Computed values

Pt3NiSe8 (R-3m)
functional: DFT-LDA
DOS within ~0.4 eV of E_F: 0.273 states/eV per atom